Crystal  Symmetry  Method  Result
ZrAs  No. 225  DFT-r2SCAN  ρ(300 K) for 8 nm × 8 nm wire (r2SCAN, SOC-corrected where applicable) 47.2 μΩ-cm; r2SCAN Drude scattering time τ of electrons at 300 K, including any SOC correction 3.2 fs; Ziman resistivity ρe-ph at T = 77 K (r²SCAN plus SOC correction, if any) 7.96 μΩ-cm; bare plasma frequency from the r2SCAN functional, after any correction for spin-orbit effects 6.12 eV; d ln ρe-ph/dT at T = 300 K (r2SCAN, SOC-corrected where applicable) 0.348 % per K; maximum-to-minimum directional resistivity ratio from r2SCAN with any spin-orbit coupling correction 1.00
Ca3IrO6  No. 148  Boltzmann equation in r²SCAN  proportion of the phonon thermal conductivity due to interband tunnelling at 300 K in r2SCAN 4.76 %; mean phonon Γ/ω (r2SCAN, 300 K) 1.5 %